Within optB88-vdW//rev-vdW-DF2, the reaction NH3* + O* → NH2* + OH* on Ir(111) precovered with 7.8 O per nm² (1.03 nm² cell) (remark: the same calculation in rev-vdW-DF2 missed its lab check on clean surfaces' barriers; the top lies below the separated reactants or products) is found to have an activation energy relative to the separately adsorbed reactants of 0.71 eV, a reverse activation barrier from the separately adsorbed products of -0.05 eV and a coverage-induced shift of the transition-state energy from its clean-surface value, both relative to the gas phase of 0.82 eV.
H_i defect in amorphous In-Ga-Zn oxide, cation ratio In:Ga:Zn = 1:3:6 (charge -1, as a hydroxyl whose O is bonded to Ga at 1.87 Å, Zn at 2.00 Å, with the next O 1.66 Å from H) was studied in r2SCAN meta-GGA (remark: a learned potential made the glass; this method's wavenumbers just missed their lab check), where its O-H stretching mode frequency (harmonic) equals 3002 cm⁻¹, its O–H bond distance equals 1.001 Å and its net charge on H by Bader partitioning equals 0.63 e.
H2O2 adsorbed on Si(100)-(2×1), with one OH and one H on each dimer, and every OH on the same side of the row (coverage 0.85 per nm², intact) was studied in rev-vdW-DF2//r²SCAN+rVV10 (remark: not checked against measurements; at best metastable, as a reacted form is lower in r2SCAN+rVV10), where its adsorption energy (negative if bound) equals -0.72 eV.
Within harmonic transition-state theory on r²SCAN+rVV10//rev-vdW-DF2, bond cleavage in MoO(NH2)(OH)* yielding MoO2(NH2)* and H* on the Mo/N-terminated (001) facet of β-phase Mo2N (remark: the same calculation in rev-vdW-DF2 missed its lab check on barriers) is found to have a log10(k_f/s⁻¹) at 200 °C of 2.8, a log10(k_f/s⁻¹) at 300 °C of 4.6, a log10(k_f/s⁻¹) at 400 °C of 5.8 and a log10 of the reverse rate constant in s⁻¹ at 300 °C, per site at unit coverages of -1.4.
adsorbed MoCl4 on Mo(110) with preadsorbed Cl at 5.3 atoms/nm² (1.12 nm² cell) was studied in rev-vdW-DF2 (remark: the layer rearranges into a higher form than its reference, and a lower one may exist; it may split as it lands), where its shortest adsorbate-surface Mo-Mo bond length equals 2.30 Å, its d_min(Cl–Mo), adsorbate Cl to surface Mo equals 2.51 Å and its r_max(Mo–Cl), adsorbate-internal bonds equals 2.45 Å.
antipolar orthorhombic (Pbca) Hf0.5Zr0.5O2 with La on 6.25% of the cation sites and compensating vacancies on 1.56% of the O sites (clamped to the polar phase's (001) plane at +3% biaxial strain, in its own lowest orientation, one quasi-random Hf15Zr15La2O63 cell) was studied in HSE06 on r²SCAN+rVV10 geometries (remark: not checked against measurements), where its E_HOMO − E_HOMO(polar Pca2_1 film), anion-aligned equals 0.02 eV and its E_CBM − E_CBM(polar Pca21 film), aligned at the anions equals 0.36 eV.
Within HSE06 hybrid DFT, one N atom replacing one O atom in amorphous In-Ga oxide (In:Ga atomic ratio 1:1) (at an O site originally bonded to Ga at 1.89 Å, Ga at 1.92 Å, In at 2.16 Å, Ga at 2.20 Å) (remark: a learned potential made the glass; not checked against measurements, and a related check on crystals missed; one site in one model) is found to have a reaction energy for filling the oxygen vacancy with ½N2 (charge state 0 → -1, Fermi level at the CBM, negative if favorable) of 0.56 eV and a reaction energy for filling the oxygen vacancy with ½N2 (charge state +2 → -1, Fermi level at the CBM, negative if favorable) of 0.77 eV.
Within LAK on r²SCAN geometries, InGaZnO4 (R3m) with Sn on 6.25% of the Ga sites (7.7×10²⁰ cm⁻³) (crystal with Ga and Zn in separate layers, periodic array of neutral dopants, at the undoped r2SCAN lattice, no spin-orbit coupling) (remark: not checked against measurements) is found to have a root-mean-square matrix element for electron scattering by dopants, multiplied by the cell volume, at wavevector transfer 0.60 Å⁻¹ and 1.09 eV from the band edge of 140 eV Å³.
Within a collision-limit estimate on ωB97M-V//PBE0-D3(BJ) with Lindemann falloff, the gas-phase reaction CH3CH(CH3)NCHCH3 → CH3CHNCHCH3 + CH3 (remark: not checked against measurements) is found to have an upper bound on the rate constant as log10(k/s⁻¹), 300 °C, 100 Pa N2 of -10.0.
an isolated pair of neutral Na and Xe atoms (lowest electronic state found, head-on collision, by centre-of-mass energy) was studied in scalar-relativistic CCSD(T) (remark: not checked against measurements; the basis may hold a barely bound electron too tightly), where its distance of closest approach r_0 at E = 3000 eV equals 0.3501 Å.
Within r²SCAN+rVV10, a surface N atom (bonded to H and Si, and to Hf of the adsorbate; accepting an H bond from N; 0.1 Å above the adsorbate-free surface's top heavy atom) beside the adsorbed product of the step N-H* + Hf(NEtMe)4 → N-Hf(NEtMe)3* + HNEtMe on β-Si3N4(0001) surface with 6.0 NH2 and 6.0 NH groups per nm² (coverage 0.67 per nm²) (remark: the product may have lower forms) is found to have an interatomic distance between bonded N and H atoms of 1.01 Å, an interatomic distance between bonded N and Si atoms of 1.71 Å, a N–Hf(ads) bond length of 2.11 Å and an accepted H-bond length (H···acceptor, N donor) of 2.22 Å.
Within optB88-vdW//rev-vdW-DF2, CrB-type scandium monosilicide is found to have an E_f of -0.82 eV per atom.
Within BEEF-vdW on rescaled rev-vdW-DF2 geometries, a single Si-for-Ni substitution 0.3 Å deep in the Ni/Si-terminated NiSi(111) slab (axes b < a < c) (remark: the same calculation in rev-vdW-DF2 missed its lab check on pure metals) is found to have a ΔE for host + Si(s) → host with Si replacing one Ni + Ni(s, ferromagnetic) of 1.18 eV and an E_segr from a like site at 4.0 Å depth to this site (negative if exothermic) of -1.10 eV.
A Zn atom (neighbours O at 2.02, 2.07, 2.10, 2.10, 2.22 and 2.36 Å; nearest metal Ga at 2.86 Å) in glassy InGaZnO4 (defect-free, quenched sample 5) was studied in r²SCAN ΔSCF (remark: not checked against measurements; a learned potential made the glass), where its Zn 2p core-level binding energy shift relative to the Zn average in the defect-free film equals -0.14 eV.
Within CCSD(T)//PBE0-D3(BJ), the gas-phase reaction In(OtBu) → In(OH) + Me2C=CH2 (remark: not checked against measurements) is found to have a single-step barrier height in enthalpy at 298 K of 260.3 kJ/mol.
Within ωB97M-V//ωB97X-D3(BJ), gaseous P(tBu) (name: (tert-butyl)phosphorus) (remark: not checked against measurements; unsure, as CCSD(T) disagrees) is found to have an adiabatic ionisation energy to the rearranged cation of 6.97 eV.